Computed values

Crystal & System & Functional & Remark & ¹¹⁵In Fermi contact hyperfine coupling [MHz] & ¹¹⁵In A-tensor principal value (smallest by absolute value) [MHz] & ¹¹⁵In hyperfine coupling tensor principal component (intermediate in magnitude) [MHz] & Principal value of A(¹¹⁵In) with the largest magnitude [MHz] \\
\hline
amorphous InGaZnO4 of low density (4.75 g/cm³) & In atom (neighbours O at 2.01, 2.02, 2.16 and 2.63 Å; nearest metal Ga at 2.81 Å; 2.08 Å from the defect) at an O vacancy (charge +1; the missing O was bonded to 2 In and 1 Ga; nearest metals Ga at 1.8 Å, In at 2.1 Å, Zn at 3.3 Å, In at 3.5 Å and In at 3.7 Å) & HSE06 on r2SCAN geometries & not checked against measurements; a learned potential made the glass; this method's Ga and In couplings were 30 to 70% too small in two measured radicals; the isotropic part lacks core polarization; this form is never the stable one in HSE06 & 1424 & 1348 & 1350 & 1573 \\